Computed values

crystal & space group & method & total energy with respect to the Ima2 structure [meV atom⁻¹] \\
\hline
silicon(IV) oxide & P6$_{2}$22, No. 180 & PET-OMat-S (machine-learned potential) & 5.33 \\